{"compound": "In₂CN₂O₂", "space_group": "#194", "method": "HSE06 hybrid DFT", "mean electron effective mass [m_e]": 0.42}